Q: What does PET-OMAD-S (machine-learned potential) give for tetragonal Ir1 Ti5 (P4/mmm)?
A: The formation enthalpy is -0.3 eV per atom.

Task: estimate the PET-OMat-S (machine-learned potential) result for rhombohedral Ag1 Lu1 S2 (R-3m).
Answer: formation enthalpy -1.3 eV per atom

Task: estimate the Stillinger-Weber (force field) result for monoclinic Cd3 S2 Te1 (Cm) (biaxially strained by +3% in the (001) plane).
Answer: volume 29 Å3/atom

Q: What does MACE-MPA-0 (machine-learned potential) give for Pt2Rh3Al5 (P4/mmm)?
A: The lowest optical phonon frequency at Γ (imaginary shown as negative) is 50.08 1/cm.

Q: What does DFT-r2SCAN give for Mn2CrSnS6 (R3)?
A: The net magnetic moment μ is 1.2 Bohr magnetons per atom.

Q: What does DFT-HSE06 give for hexagonal O1 Pb1 Te1 Zn1 (P6_3mc)?
A: The computed bandgap is 1.9 eV.

Q: What does BEEF-vdW give for Mg2ScPd3 (P4/mmm)?
A: The formation enthalpy is -0.8 eV per atom.

Q: What does PET-OMat-S (machine-learned potential) give for tetragonal As1 Bi1 Tl2 (I-42d) (biaxially strained by +2.4% in the (110) plane)?
A: The volume is 38 Å3/atom.

Q: What does WC give for WFe3Si2 (P4/mmm) (at 12 GPa)?
A: The electronic density of states near the Fermi level (within about 0.2 eV) is 0.492 states/eV per atom.

Q: What does DFT (LDA) give for Sr4Ga3Si (Pmm2)?
A: The electronic density of states near the Fermi level (within about 0.2 eV) is 0.714 states/eV per atom.

Task: estimate the DD-RSH-CAM+SOC result for triclinic C22H12Se4 (P-1) (at the lattice parameters of C22H12S4).
Answer: computed smallest valence-to-conduction band gap at the same k-point 2.876 eV

Q: What does DFT-HSE06 give for rhombohedral Cs1 Dy1 Se2 (R-3m) (at the lattice parameters of DyTlSe2) (remark: doubtful: the run may have ended in a false, metastable or unconverged electronic or spin state)?
A: The electronic density of states near the Fermi level (within about 0.2 eV) is 0.723 states/eV per atom and the spin polarization P close to the Fermi level is -100 %.

Task: estimate the DFT-HSE06 result for monoclinic C1 K2 P2 (C2/m).
Answer: electron effective mass m* 1.10 mₑ

Task: estimate the PET-OMat-S (machine-learned potential) result for hexagonal Cu2 In1 Ni2 Sb1 (P-6m2).
Answer: lowest optical phonon frequency at Γ (imaginary shown as negative) 19.60 1/cm

Task: estimate the v2-sregTM result for tetragonal In1 Pd2 Ta1 (P4/mmm) (at the lattice parameters of ZrPd2In).
Answer: computed bandgap 0.0 eV

Task: estimate the PET-OMAD-S (machine-learned potential) result for orthorhombic Pb2 S1 Sn2 Te3 (Pmmm).
Answer: Voigt–Reuss–Hill shear modulus 22.11 GPa, Young's modulus (Voigt–Reuss–Hill average) 57.16 GPa, Poisson's ratio (Hill) 0.292, longitudinal wave velocity of the polycrystalline aggregate 3.223 km/s, polycrystalline transverse sound velocity 1.746 km/s and θD from elastic constants 185.6 K

Q: What does DFT (LDA) give for monoclinic Ge1 Mn1 Se4 (P2/m) (magnetic moments reversed on every other (010) plane) (remark: doubtful: it includes the strain energy of another functional's geometry)?
A: The ΔE vs. FM start is 59.43 meV per Mn atom.

Task: estimate the DFT-r2SCAN result for rhombohedral Bi1 F6 Tl1 (R-3).
Answer: cell parameter a 5.412 angstrom, lattice constant c 16.11 angstrom, crystal density 6.427 g/cm3 and ⟨dNN⟩ 2.187 angstrom

Task: estimate the DFT-r2SCAN result for PtRu5Al6 (Cmmm).
Answer: formation enthalpy -0.8 eV per atom

Q: What does DFT-PBEsol give for orthorhombic Cu2 S2 Si1 Te1 (Imm2)?
A: The harmonic mean of the directional hole effective masses is 0.289 mₑ, the Voigt–Reuss–Hill shear modulus is 33.63 GPa, the Young's modulus (Voigt–Reuss–Hill average) is 88.43 GPa, the Poisson's ratio (Hill) is 0.315 and the longitudinal wave velocity of the polycrystalline aggregate is 5.057 km/s.

Task: estimate the PET-OMat-S (machine-learned potential) result for cubic Ca1 Fe1 Mg1 O6 Sr1 (F-43m).
Answer: volume 13 Å3/atom

Task: estimate the DFT-HSE06 result for rhombohedral Bi2 Fe1 Na1 O6 (R3).
Answer: largest on-site spin moment 4.189 μ_B

Task: estimate the SevenNet-0 (machine-learned potential) result for monoclinic Co6 Ni1 Pd1 (Pm) (ordered Pm structure with 67% unlike-atom pairs).
Answer: volume 11 Å3/atom

Task: estimate the SOGGA result for Mg2ZrCu4Ge (P4/mmm).
Answer: volume 15 Å3/atom

Task: estimate the DFT-PBEsol result for Pd2C (I4/mcm).
Answer: lowest optical phonon frequency at Γ (imaginary shown as negative) -237.1 1/cm

Task: estimate the HSE03 result for tetragonal Co1 Ni5 (P4/mmm) (biaxially strained by +1.5% in the (001) plane).
Answer: computed bandgap 0.0 eV

Q: What does rev-vdW-DF2 give for TaNb2WSe8 (Pmm2)?
A: The volume is 22 Å3/atom.

Q: What does TPSS give for orthorhombic Pt1 Rh1 Ta2 (Cmmm) (remark: doubtful: it includes the strain energy of another functional's geometry)?
A: The formation enthalpy is -0.6 eV per atom.

Q: What does WC give for orthorhombic As2 Cd1 Pb1 (Ama2)?
A: The formation enthalpy is 0.1 eV per atom.

Task: estimate the PET-MAD-S 1.6 (machine-learned potential) result for monoclinic Hg1 Ir1 S4 (P2/m) (remark: without LO-TO splitting).
Answer: maximum zone-center phonon frequency (no LO-TO splitting) 440 1/cm

Task: estimate the DFT-PBEsol result for hexagonal Nb3 Si2 Sn2 Ti1 (P-6m2).
Answer: compression modulus 132 GPa

Task: estimate the DFT-r2SCAN result for rhombohedral Cr1 N5 Ti4 (R-3m) (at the lattice parameters of Hf4CrN5).
Answer: electronic density of states near the Fermi level (within about 0.2 eV) 0.464 states/eV per atom, spin polarization P close to the Fermi level -0.35 % and largest on-site spin moment 2.879 μ_B